r²SCAN run on Mn3Fe2B2 (Amm2) finished: total magnetic moment per atom = 0.3 μB per atom
GGA-PBE run on BiBaNa (F-43m) finished: total magnetic moment per atom = 0.0 μB per atom
r²SCAN+U run on Li3MgCo4O8 (R-3m) (remark: the magnetic order is undecided) finished: total magnetic moment per atom = 0.2 μB per atom
GGA-PBE run on Ag3TlTe2 (Pmn21) finished: total magnetic moment per atom = 0.0 μB per atom
GGA-PBE run on thallium tetrafluoroaluminate (TlAlF4) (I-42m) finished: total magnetic moment per atom = 0.0 μB per atom
r²SCAN run on Zn2Li7F11 (P1) finished: total magnetic moment per atom = 0.0 μB per atom
r²SCAN+rVV10 run on Ta3MoSiP3 (Pmm2) finished: total magnetic moment per atom = 0.0 μB per atom
r²SCAN+rVV10 run on Tl2Cu3O4 (C2/m) finished: total magnetic moment per atom = 0.0 μB per atom
r²SCAN run on ordered Cs0.75Rb0.25AlCl4 (P-4) finished: total magnetic moment per atom = 0.0 μB per atom
r²SCAN run on ordered Cs1.5Li1.5As (P-62m) finished: total magnetic moment per atom = 0.0 μB per atom
r²SCAN+rVV10 run on Cs3P7 (R3c) finished: total magnetic moment per atom = 0.0 μB per atom
r²SCAN+U+rVV10 run on FeSr3O5 (Immm) finished: total magnetic moment per atom = 0.4 μB per atom
r²SCAN+rVV10 run on La2TeI2 (P-3m1) finished: total magnetic moment per atom = 0.0 μB per atom
r²SCAN+D4 run on LiOH·2H2O (Pm) finished: total magnetic moment per atom = 0.0 μB per atom
LDA run on NiLiF3 (Pnma) finished: total magnetic moment per atom = 0.0 μB per atom
r²SCAN run on SnPdU (P63/mmc) finished: total magnetic moment per atom = 0.0 μB per atom